Calculated properties

| formula | space group | case | functional | remark | result |
|---|---|---|---|---|---|
| AlFeIrTi | F-43m, cubic | - | r2SCAN meta-GGA | - | formation energy -0.81 eV/atom |
| AsCr4P | P4/mmm, tetragonal | periodic 1/1 multilayer | HSE06 hybrid DFT | not the ground state | density of states within about 0.4 eV of the Fermi level 0.300 states/eV per atom; spin polarisation near the Fermi level -41.85 %; largest spin moment on one atom 3.104 μB |
| Ni2Se6Te | P-31m, trigonal | - | PBEsol+DMFT | - | theoretical band gap 0.00 eV |
| CdCo2Nd | Pmma, orthorhombic | - | DFT (PBEsol) | - | largest spin moment on one atom 2.963 μB |